GGA-PBEsol run on Cs2SnI6 (space group Fm-3m), -1.5% biaxial strain in the (001) plane finished: mass density = 5.003 g/cc, mean nearest-neighbour distance = 3.125 Å, shortest I–X distance (X in the first shell) = 2.864 Å, maximum distance from I to its first-shell neighbors = 2.878 Å, relative change in the (001) interplanar spacing = 1.809 %
GGA-PBEsol run on TaWO₄ (space group #31) finished: mass density = 10.50 g/cc, mean nearest-neighbour distance = 1.986 Å, lattice parameter along the a axis = 2.762 Å, lattice constant b = 9.913 Å, cell length c = 4.953 Å, mean distance between the tungsten site and the 6 closest atoms = 2.020 Å
GGA-PBE run on ZrGe₃O₈ (space group #10) finished: mass density = 5.719 g/cc, mean nearest-neighbour distance = 1.942 Å, lattice parameter along the a axis = 4.586 Å, lattice constant b = 3.002 Å, cell length c = 9.219 Å, β (conventional cell) = 90.35 degrees
GGA-PBEsol run on Cr₃Ge (space group #223) finished: mass density = 8.177 g/cc, mean nearest-neighbour distance = 2.331 Å, lattice parameter along the a axis = 4.528 Å, mean distance between the germanium site and the 12 closest atoms = 2.531 Å [measured: density 7.68 g/cm³ (cubic), a = 4.645 Å (A15)]
GGA-PBEsol run on Hf₂TaC₃ (space group #71) finished: mass density = 13.54 g/cc, mean nearest-neighbour distance = 2.257 Å, lattice parameter along the a axis = 3.212 Å, lattice constant b = 4.541 Å, cell length c = 9.648 Å, mean distance between the tantalum site and the 6 closest atoms = 2.253 Å
GGA-PBE run on Al₄Sb₂AsP (space group #111) finished: mass density = 3.655 g/cc, mean nearest-neighbour distance = 2.509 Å, lattice parameter along the a axis = 5.917 Å, cell length c = 5.934 Å, mean distance between the aluminum site and the 4 closest atoms = 2.567 Å
PBE+D3(BJ) run on BiSbSe2Br2 (space group P21/m) finished: mass density = 6.243 g/cc, mean nearest-neighbour distance = 2.812 Å, lattice parameter along the a axis = 8.214 Å, lattice constant b = 4.051 Å, cell length c = 10.37 Å, β (conventional cell) = 90.30 degrees
GGA-PBE run on PbSi2 (space group P3m1) finished: mass density = 5.394 g/cc, mean nearest-neighbour distance = 2.530 Å, lattice parameter along the a axis = 4.230 Å, cell length c = 10.46 Å, mean distance between the lead site and the 4 closest atoms = 2.659 Å